* cesium lead gallium oxide (CsPb₂GaO₆) (C2/m, no. 12): r2SCAN+rVV10 bulk elastic modulus 52 GPa